An unsupported (111) film with a thickness of 1.15 nm, made of cubic aluminum [Fm-3m] (5 atomic layers, with 7.3 N atoms/nm² adsorbed in an ordered layer on the top face, 300 K, current along [10-1]) was studied in RPBE on rescaled r2SCAN geometries (remark: not checked against measurements), where its width-normalized ballistic conductance equals 11.1 G₀/nm, its ballistic conductance per unit area equals 0.735 ×10¹⁵ S/m², its ballistic conductance per unit area relative to bulk equals 0.509, its conductivity normalised by its bulk value at the same constant τ equals 0.285 and its ballistic conductance normalized to the clean-film value in the same crystallographic direction equals 0.548. A free-standing 0.76 nm thick (110) film of Cu [Fm-3m] (6 atomic layers, with 5.5 Cl atoms/nm² adsorbed in an ordered layer on the top face, 300 K, current along [1-10]) was studied in RPBE on rescaled r2SCAN geometries (remark: not checked against measurements), where its Sharvin conductance per width G_Sh/W at a Fermi-level offset of -0.2 eV equals 7.71 G₀/nm, its Sharvin conductance per width G_Sh/W at a Fermi-level offset of -0.1 eV equals 7.73 G₀/nm, its Sharvin conductance per width G_Sh/W at a Fermi-level offset of +0.1 eV equals 9.05 G₀/nm and its Sharvin conductance per width G_Sh/W at a Fermi-level offset of +0.2 eV equals 9.14 G₀/nm. A free-standing 0.37 nm thick (111) film of TiN [Fm-3m] (3 atomic layers, both faces Ti-terminated, 300 K, current along [1-21]) was studied in r2SCAN meta-GGA (remark: not checked against measurements; magnetic here, unlike the bulk, perhaps spuriously), where its width-normalized ballistic conductance equals 5.90 G₀/nm, its ballistic conductance per unit area equals 1.25 ×10¹⁵ S/m², its ballistic conductance per unit area relative to bulk equals 0.972, its conductivity normalised by its bulk value at the same constant τ equals 0.365 and its proportion of the ballistic conductance G_bal in the spin channel with the higher transmission equals 50 %. An unsupported (111) film with a thickness of 4.91 nm, made of cubic cobalt disilicide [Fm-3m] (48 atomic layers, both faces Si-terminated and cut 0.77 Å above the next Co layer, 300 K, current along [1-21]) was studied in PBEsol on rescaled r2SCAN geometries (remark: not checked against measurements), where its Sharvin conductance per width G_Sh/W at a Fermi-level offset of -0.2 eV equals 51.6 G₀/nm, its Sharvin conductance per width G_Sh/W at a Fermi-level offset of -0.1 eV equals 49.2 G₀/nm, its Sharvin conductance per width G_Sh/W at a Fermi-level offset of +0.1 eV equals 45.0 G₀/nm and its Sharvin conductance per width G_Sh/W at a Fermi-level offset of +0.2 eV equals 42.4 G₀/nm. Within r2SCAN meta-GGA, an unsupported (110) film with a thickness of 1.09 nm, made of cubic iridium [Fm-3m] (8 atomic layers, 300 K, current along [1-10]) (remark: not checked against measurements; a lower magnetic state may have been missed; magnetic here, unlike the bulk, perhaps spuriously; functionals differ widely on its moments) is found to have a Sharvin conductance per width G_Sh/W at a Fermi-level offset of -0.2 eV of 20.7 G₀/nm, a Sharvin conductance per width G_Sh/W at a Fermi-level offset of -0.1 eV of 21.1 G₀/nm, a Sharvin conductance per width G_Sh/W at a Fermi-level offset of +0.1 eV of 23.2 G₀/nm and a Sharvin conductance per width G_Sh/W at a Fermi-level offset of +0.2 eV of 23.9 G₀/nm. An unsupported (111) film with a thickness of 1.07 nm, made of cubic nickel monoaluminide [Pm-3m] (13 atomic layers, both faces Al-terminated, with 7.1 Cl atoms/nm² adsorbed in an ordered layer on the top face, 300 K, current along [1-21]) was studied in r2SCAN meta-GGA (remark: not checked against measurements), where its width-normalized ballistic conductance equals 9.29 G₀/nm, its ballistic conductance per unit area equals 0.670 ×10¹⁵ S/m², its ballistic conductance per unit area relative to bulk equals 0.640, its conductivity normalised by its bulk value at the same constant τ equals 0.505 and its ballistic conductance normalized to the clean-film value in the same crystallographic direction equals 0.988. Within RPBE on rescaled r2SCAN geometries, an unsupported (110) film with a thickness of 0.44 nm, made of cubic gold [Fm-3m] (3 atomic layers, 300 K, current along [001]) (remark: not checked against measurements) is found to have a Sharvin conductance per width G_Sh/W at a Fermi-level offset of -0.2 eV of 4.55 G₀/nm, a Sharvin conductance per width G_Sh/W at a Fermi-level offset of -0.1 eV of 4.79 G₀/nm, a Sharvin conductance per width G_Sh/W at a Fermi-level offset of +0.1 eV of 5.06 G₀/nm and a Sharvin conductance per width G_Sh/W at a Fermi-level offset of +0.2 eV of 5.12 G₀/nm. An unsupported (100) film with a thickness of 0.42 nm, made of cubic cobalt aluminide [Pm-3m] (3 atomic layers, both faces Al-terminated, 300 K, current along [010]) was studied in GGA-PBEsol (remark: not checked against measurements), where its width-normalized ballistic conductance equals 5.30 G₀/nm, its ballistic conductance per unit area equals 0.969 ×10¹⁵ S/m², its ballistic conductance per unit area relative to bulk equals 1.99, its conductivity normalised by its bulk value at the same constant τ equals 2.06 and its majority-spin fraction of the ballistic conductance equals 60 %. Within RPBE on rescaled r2SCAN geometries, an unsupported (110) film with a thickness of 1.21 nm, made of cubic rhodium [Fm-3m] (9 atomic layers, 300 K, current along [1-10]) (remark: not checked against measurements; functionals differ widely on its moments) is found to have a width-normalized ballistic conductance of 26.5 G₀/nm, a ballistic conductance per unit area of 1.68 ×10¹⁵ S/m², a ballistic conductance per unit area relative to bulk of 0.742 and a conductivity normalised by its bulk value at the same constant τ of 0.561. Within PBEsol + non-self-consistent spin-orbit coupling on rescaled r2SCAN geometries, a free-standing 1.42 nm thick (100) film of Mo [Im-3m] (9 atomic layers, 300 K, current along [001]) (remark: not checked against measurements) is found to have a width-normalized ballistic conductance of 16.7 G₀/nm, a ballistic conductance per unit area of 0.921 ×10¹⁵ S/m², a ballistic conductance per unit area relative to bulk of 0.711 and a conductivity normalised by its bulk value at the same constant τ of 0.389. A free-standing 1.21 nm thick (100) film of Co [Fm-3m] (7 atomic layers, 300 K, current along [001]) was studied in RPBE on rescaled PBEsol geometries (remark: not checked against measurements), where its width-normalized ballistic conductance equals 21.4 G₀/nm, its ballistic conductance per unit area equals 1.34 ×10¹⁵ S/m², its ballistic conductance per unit area relative to bulk equals 0.813, its conductivity normalised by its bulk value at the same constant τ equals 0.868 and its majority-spin fraction of the ballistic conductance equals 38 %. A free-standing 1.17 nm thick (001) film of MoSi2 [I4/mmm] (9 atomic layers, both faces Si-terminated and cut 1.29 Å above the next Mo layer, with 9.7 O atoms/nm² adsorbed in an ordered layer on the top face, 300 K, current along [110]) was studied in PBEsol on rescaled r2SCAN geometries (remark: not checked against measurements; partly reconstructed from the ideal cut), where its Sharvin conductance per width G_Sh/W at a Fermi-level offset of -0.2 eV equals 4.49 G₀/nm, its Sharvin conductance per width G_Sh/W at a Fermi-level offset of -0.1 eV equals 3.34 G₀/nm, its Sharvin conductance per width G_Sh/W at a Fermi-level offset of +0.1 eV equals 4.87 G₀/nm and its Sharvin conductance per width G_Sh/W at a Fermi-level offset of +0.2 eV equals 6.09 G₀/nm. An unsupported (100) film with a thickness of 0.92 nm, made of cubic zirconium nitride [Fm-3m] (4 atomic layers, 300 K, current along [011]) was studied in PBEsol + non-self-consistent spin-orbit coupling on rescaled r2SCAN geometries (remark: not checked against measurements), where its Sharvin conductance per width G_Sh/W at a Fermi-level offset of -0.2 eV equals 11.1 G₀/nm, its Sharvin conductance per width G_Sh/W at a Fermi-level offset of -0.1 eV equals 12.2 G₀/nm, its Sharvin conductance per width G_Sh/W at a Fermi-level offset of +0.1 eV equals 13.3 G₀/nm and its Sharvin conductance per width G_Sh/W at a Fermi-level offset of +0.2 eV equals 14.0 G₀/nm. Within PBEsol on rescaled r2SCAN geometries, an unsupported (001) film with a thickness of 0.39 nm, made of tetragonal tungsten disilicide [I4/mmm] (3 atomic layers, both faces Si-terminated and cut 1.29 Å above the next W layer, 300 K, current along [010]) (remark: not checked against measurements; a lower magnetic state may have been missed) is found to have a width-normalized ballistic conductance of 7.85 G₀/nm, a ballistic conductance per unit area of 1.56 ×10¹⁵ S/m², a ballistic conductance per unit area relative to bulk of 11.5 and a conductivity normalised by its bulk value at the same constant τ of 8.50. Within PBEsol on rescaled r2SCAN geometries, a free-standing 0.9 nm thick (0001) film of Pd2Si [P-62m] (5 atomic layers, both faces Pd/Si-terminated and cut 1.75 Å above the next Pd/Si layer, 300 K, current along [1-100]) (remark: not checked against measurements) is found to have a width-normalized ballistic conductance of 3.78 G₀/nm, a ballistic conductance per unit area of 0.329 ×10¹⁵ S/m², a ballistic conductance per unit area relative to bulk of 0.953 and a conductivity normalised by its bulk value at the same constant τ of 0.912. Within PBEsol on rescaled r2SCAN geometries, an unsupported (100) film with a thickness of 0.49 nm, made of orthorhombic dinickel silicide [Pnma] (12 atomic layers, both faces Ni-terminated and cut 0.63 Å above the next Ni layer, 300 K, current along [001]) (remark: not checked against measurements) is found to have a width-normalized ballistic conductance of 5.37 G₀/nm, a ballistic conductance per unit area of 0.844 ×10¹⁵ S/m², a ballistic conductance per unit area relative to bulk of 1.38 and a conductivity normalised by its bulk value at the same constant τ of 1.08. Within RPBE on rescaled r2SCAN geometries, an unsupported (111) film with a thickness of 1.18 nm, made of cubic scandium trialuminide [Pm-3m] (5 atomic layers, 300 K, current along [10-1]) (remark: not checked against measurements) is found to have a Sharvin conductance per width G_Sh/W at a Fermi-level offset of -0.2 eV of 6.78 G₀/nm, a Sharvin conductance per width G_Sh/W at a Fermi-level offset of -0.1 eV of 5.11 G₀/nm, a Sharvin conductance per width G_Sh/W at a Fermi-level offset of +0.1 eV of 5.81 G₀/nm and a Sharvin conductance per width G_Sh/W at a Fermi-level offset of +0.2 eV of 6.50 G₀/nm. Within PBEsol + non-self-consistent spin-orbit coupling, an unsupported (110) film with a thickness of 3.05 nm, made of cubic platinum [Fm-3m] (22 atomic layers, 300 K, current along [001]) (remark: not checked against measurements) is found to have a Sharvin conductance per width G_Sh/W at a Fermi-level offset of -0.2 eV of 43.1 G₀/nm, a Sharvin conductance per width G_Sh/W at a Fermi-level offset of -0.1 eV of 44.2 G₀/nm, a Sharvin conductance per width G_Sh/W at a Fermi-level offset of +0.1 eV of 38.8 G₀/nm and a Sharvin conductance per width G_Sh/W at a Fermi-level offset of +0.2 eV of 37.4 G₀/nm. An unsupported (001) film with a thickness of 0.62 nm, made of orthorhombic Ru2Si [Pnma] (10 atomic layers, both faces Si-terminated and cut 0.24 Å above the next Ru layer, 300 K, current along [010]) was studied in PBEsol + non-self-consistent spin-orbit coupling on rescaled r2SCAN geometries (remark: not checked against measurements), where its Sharvin conductance per width G_Sh/W at a Fermi-level offset of -0.2 eV equals 5.15 G₀/nm, its Sharvin conductance per width G_Sh/W at a Fermi-level offset of -0.1 eV equals 4.74 G₀/nm, its Sharvin conductance per width G_Sh/W at a Fermi-level offset of +0.1 eV equals 6.06 G₀/nm and its Sharvin conductance per width G_Sh/W at a Fermi-level offset of +0.2 eV equals 6.47 G₀/nm. Within r2SCAN meta-GGA, an unsupported (110) film with a thickness of 1.41 nm, made of tetragonal copper dialuminide [I4/mcm] (13 atomic layers, both faces Al-terminated and cut 1.35 Å above the next Al layer, 300 K, current along [001]) (remark: not checked against measurements) is found to have a width-normalized ballistic conductance of 14.2 G₀/nm, a ballistic conductance per unit area of 0.781 ×10¹⁵ S/m², a ballistic conductance per unit area relative to bulk of 0.701 and a conductivity normalised by its bulk value at the same constant τ of 0.538. An unsupported (010) film with a thickness of 0.18 nm, made of orthorhombic titanium monosilicide [Pnma] (1 atomic layer, 300 K, current along [100]) was studied in r2SCAN meta-GGA (remark: not checked against measurements; partly reconstructed from the ideal cut; magnetic here, unlike the bulk, perhaps spuriously; functionals differ widely on its moments), where its Sharvin conductance per width G_Sh/W at a Fermi-level offset of -0.2 eV equals 0.701 G₀/nm, its Sharvin conductance per width G_Sh/W at a Fermi-level offset of -0.1 eV equals 0.384 G₀/nm, its Sharvin conductance per width G_Sh/W at a Fermi-level offset of +0.1 eV equals 0.327 G₀/nm and its Sharvin conductance per width G_Sh/W at a Fermi-level offset of +0.2 eV equals 1.44 G₀/nm. Within PBEsol on rescaled r2SCAN geometries, an unsupported (10-10) film with a thickness of 1.12 nm, made of hexagonal molybdenum phosphide [P-6m2] (8 atomic layers, unlike faces with the top one P-terminated, with 9.7 Cl atoms/nm² adsorbed in an ordered layer on the top face, 300 K, current along [1-210]) (remark: not checked against measurements; the adsorbed atoms are so close that they probably repel and overlap) is found to have a width-normalized ballistic conductance of 7.72 G₀/nm, a ballistic conductance per unit area of 0.537 ×10¹⁵ S/m², a ballistic conductance per unit area relative to bulk of 0.856, a conductivity normalised by its bulk value at the same constant τ of 0.586 and a ballistic conductance normalized to the clean-film value in the same crystallographic direction of 0.951. A free-standing 1.93 nm thick (001) film of Al3Ti [I4/mmm] (D022 structure, 9 atomic layers, both faces Al-terminated, 300 K, current along [110]) was studied in RPBE on rescaled r2SCAN geometries (remark: not checked against measurements), where its width-normalized ballistic conductance equals 8.49 G₀/nm, its ballistic conductance per unit area equals 0.337 ×10¹⁵ S/m², its ballistic conductance per unit area relative to bulk equals 0.705 and its conductivity normalised by its bulk value at the same constant τ equals 0.521. An unsupported (110) film with a thickness of 1.05 nm, made of cubic ruthenium aluminide [Pm-3m] (5 atomic layers, with 7.9 H atoms/nm² adsorbed in an ordered layer on the top face, 300 K, current along [1-10]) was studied in PBEsol on rescaled r2SCAN geometries (remark: not checked against measurements; functionals differ widely on its moments), where its Sharvin conductance per width G_Sh/W at a Fermi-level offset of -0.2 eV equals 13.2 G₀/nm, its Sharvin conductance per width G_Sh/W at a Fermi-level offset of -0.1 eV equals 11.6 G₀/nm, its Sharvin conductance per width G_Sh/W at a Fermi-level offset of +0.1 eV equals 8.72 G₀/nm and its Sharvin conductance per width G_Sh/W at a Fermi-level offset of +0.2 eV equals 7.84 G₀/nm. Within PBEsol + non-self-consistent spin-orbit coupling on rescaled r2SCAN geometries, an unsupported (010) film with a thickness of 0.72 nm, made of orthorhombic platinum silicide [Pnma] (4 atomic layers, 300 K, current along [001]) (remark: not checked against measurements) is found to have a Sharvin conductance per width G_Sh/W at a Fermi-level offset of -0.2 eV of 2.91 G₀/nm, a Sharvin conductance per width G_Sh/W at a Fermi-level offset of -0.1 eV of 3.21 G₀/nm, a Sharvin conductance per width G_Sh/W at a Fermi-level offset of +0.1 eV of 3.19 G₀/nm and a Sharvin conductance per width G_Sh/W at a Fermi-level offset of +0.2 eV of 3.09 G₀/nm. A free-standing 0.64 nm thick (001) film of TiSi2 [Fddd] (with a the shortest axis and c the longest, 3 atomic layers, with 5.1 F atoms/nm² adsorbed in an ordered layer on the top face, 300 K, current along [1-10]) was studied in PBEsol on rescaled r2SCAN geometries (remark: not checked against measurements; functionals differ widely on its moments), where its width-normalized ballistic conductance equals 3.65 G₀/nm, its ballistic conductance per unit area equals 0.444 ×10¹⁵ S/m², its ballistic conductance per unit area relative to bulk equals 0.711, its conductivity normalised by its bulk value at the same constant τ equals 0.292 and its ballistic conductance normalized to the clean-film value in the same crystallographic direction equals 0.872. An unsupported (111) film with a thickness of 1.15 nm, made of cubic tantalum [Im-3m] (12 atomic layers, 300 K, current along [10-1]) was studied in PBEsol + non-self-consistent spin-orbit coupling on rescaled r2SCAN geometries (remark: not checked against measurements; functionals differ widely on its moments), where its width-normalized ballistic conductance equals 8.14 G₀/nm, its ballistic conductance per unit area equals 0.555 ×10¹⁵ S/m², its ballistic conductance per unit area relative to bulk equals 0.307 and its conductivity normalised by its bulk value at the same constant τ equals 0.0946. Within PBEsol on rescaled r2SCAN geometries, an unsupported (10-10) film with a thickness of 0.51 nm, made of hexagonal tantalum nitride [P-6m2] (4 atomic layers, unlike faces with the top one Ta-terminated, 300 K, current along [0001]) (remark: not checked against measurements; a lower magnetic state may have been missed) is found to have a width-normalized ballistic conductance of 4.62 G₀/nm, a ballistic conductance per unit area of 0.707 ×10¹⁵ S/m², a ballistic conductance per unit area relative to bulk of 22.1 and a conductivity normalised by its bulk value at the same constant τ of 27.5. An unsupported (11-20) film with a thickness of 1.22 nm, made of hexagonal ruthenium [P63/mmc] (9 atomic layers, 300 K, current along [0001]) was studied in RPBE on rescaled r2SCAN geometries (remark: not checked against measurements; functionals differ widely on its moments), where its Sharvin conductance per width G_Sh/W at a Fermi-level offset of -0.2 eV equals 18.3 G₀/nm, its Sharvin conductance per width G_Sh/W at a Fermi-level offset of -0.1 eV equals 16.9 G₀/nm, its Sharvin conductance per width G_Sh/W at a Fermi-level offset of +0.1 eV equals 18.5 G₀/nm and its Sharvin conductance per width G_Sh/W at a Fermi-level offset of +0.2 eV equals 19.9 G₀/nm. Within RPBE on rescaled r2SCAN geometries, a free-standing 0.23 nm thick (111) film of TiAl [P4/mmm] (indices of the four-atom cell, 1 atomic layer, 300 K, current along [11-2]) (remark: not checked against measurements) is found to have a width-normalized ballistic conductance of 2.08 G₀/nm, a ballistic conductance per unit area of 0.689 ×10¹⁵ S/m², a ballistic conductance per unit area relative to bulk of 0.863, a conductivity normalised by its bulk value at the same constant τ of 1.02 and a majority-spin fraction of the ballistic conductance of 54 %. A free-standing 0.48 nm thick (111) film of Nb [Im-3m] (5 atomic layers, 300 K, current along [1-21]) was studied in RPBE on rescaled r2SCAN geometries (remark: not checked against measurements), where its Sharvin conductance per width G_Sh/W at a Fermi-level offset of -0.2 eV equals 3.97 G₀/nm, its Sharvin conductance per width G_Sh/W at a Fermi-level offset of -0.1 eV equals 3.66 G₀/nm, its Sharvin conductance per width G_Sh/W at a Fermi-level offset of +0.1 eV equals 4.11 G₀/nm and its Sharvin conductance per width G_Sh/W at a Fermi-level offset of +0.2 eV equals 4.74 G₀/nm. An unsupported (111) film with a thickness of 1.13 nm, made of cubic PtAl [P213] (16 atomic layers, unlike faces with the top one Pt-terminated and cut 0.87 Å above the next Al layer, 300 K, current along [1-21]) was studied in PBEsol + non-self-consistent spin-orbit coupling on rescaled r2SCAN geometries (remark: not checked against measurements), where its width-normalized ballistic conductance equals 2.96 G₀/nm, its ballistic conductance per unit area equals 0.204 ×10¹⁵ S/m², its ballistic conductance per unit area relative to bulk equals 1.01 and its conductivity normalised by its bulk value at the same constant τ equals 0.570.